* Rh in R3̄m, rhombohedral, (0001)-oriented surface, thickness t = 19.6 Å: DFT (r2SCAN) E_surf 2.1 J/m^2
* Mg₂SiO₄ in Fddd, orthorhombic, (010)-oriented surface, thickness t = 11.6 Å: optB88-vdW ionisation energy 7.5 eV
* ordered Mg₀.₇₅Hg₀.₂₅Se in P4̄3m, cubic: DFT-PBEsol bulk modulus K 48 GPa
* Ti₂PdCu₂ in P4/nmm, tetragonal, (110)-oriented surface, thickness t = 4.5 Å: HSEsol (remark: doubtful: it includes the strain energy of another functional's geometry) E_surf 1.9 J/m^2